First-principles data

SrTiGeO5 [P21/c], electrons
functional: r²SCAN+SOC
900 K Seebeck coefficient when doped to 1e+18 carriers per cubic centimeter: -770 uV/K
900 K Seebeck coefficient when doped to 1e+19 carriers per cubic centimeter: -571 uV/K
900 K Seebeck coefficient when doped to 1e+20 carriers per cubic centimeter: -376 uV/K
900 K Seebeck coefficient when doped to 1e+21 carriers per cubic centimeter: -196 uV/K

B₆GaO₁₈Sr₆Y [R-3], holes
functional: HSE06+SOC
remark: The holes are so heavy that they may hop rather than move in bands, which the calculation assumes
900 K Seebeck coefficient when doped to 1e+18 carriers per cubic centimeter: 874 uV/K
900 K Seebeck coefficient when doped to 1e+19 carriers per cubic centimeter: 675 uV/K
900 K Seebeck coefficient when doped to 1e+20 carriers per cubic centimeter: 477 uV/K
900 K Seebeck coefficient when doped to 1e+21 carriers per cubic centimeter: 277 uV/K

ScGaO3 [R-3], electrons
functional: r²SCAN+SOC
900 K Seebeck coefficient when doped to 1e+18 carriers per cubic centimeter: -862 uV/K
900 K Seebeck coefficient when doped to 1e+19 carriers per cubic centimeter: -663 uV/K
900 K Seebeck coefficient when doped to 1e+20 carriers per cubic centimeter: -465 uV/K
900 K Seebeck coefficient when doped to 1e+21 carriers per cubic centimeter: -266 uV/K

FO₃TaZn [P-1], electrons
functional: HSE06+SOC
900 K Seebeck coefficient when doped to 1e+18 carriers per cubic centimeter: -763 uV/K
900 K Seebeck coefficient when doped to 1e+19 carriers per cubic centimeter: -564 uV/K
900 K Seebeck coefficient when doped to 1e+20 carriers per cubic centimeter: -367 uV/K
900 K Seebeck coefficient when doped to 1e+21 carriers per cubic centimeter: -176 uV/K

CaTi(PO4)2 [C2/m], holes
functional: r²SCAN+SOC
900 K Seebeck coefficient when doped to 1e+18 carriers per cubic centimeter: 811 uV/K
900 K Seebeck coefficient when doped to 1e+19 carriers per cubic centimeter: 613 uV/K
900 K Seebeck coefficient when doped to 1e+20 carriers per cubic centimeter: 414 uV/K
900 K Seebeck coefficient when doped to 1e+21 carriers per cubic centimeter: 215 uV/K

O₁₄PtSi₂Sr₈ [C2], holes
functional: r²SCAN+SOC
remark: The holes are so heavy that they may hop rather than move in bands, which the calculation assumes
900 K Seebeck coefficient when doped to 1e+18 carriers per cubic centimeter: 742 uV/K
900 K Seebeck coefficient when doped to 1e+19 carriers per cubic centimeter: 543 uV/K
900 K Seebeck coefficient when doped to 1e+20 carriers per cubic centimeter: 343 uV/K
900 K Seebeck coefficient when doped to 1e+21 carriers per cubic centimeter: 130 uV/K

1:2 ordered perovskite barium calcium niobate, electrons
functional: r²SCAN+SOC
900 K Seebeck coefficient when doped to 1e+18 carriers per cubic centimeter: -772 uV/K
900 K Seebeck coefficient when doped to 1e+19 carriers per cubic centimeter: -574 uV/K
900 K Seebeck coefficient when doped to 1e+20 carriers per cubic centimeter: -376 uV/K
900 K Seebeck coefficient when doped to 1e+21 carriers per cubic centimeter: -184 uV/K

NaO₅PTe [P-1], electrons
functional: HSE06+SOC
900 K Seebeck coefficient when doped to 1e+18 carriers per cubic centimeter: -728 uV/K
900 K Seebeck coefficient when doped to 1e+19 carriers per cubic centimeter: -529 uV/K
900 K Seebeck coefficient when doped to 1e+20 carriers per cubic centimeter: -332 uV/K
900 K Seebeck coefficient when doped to 1e+21 carriers per cubic centimeter: -141 uV/K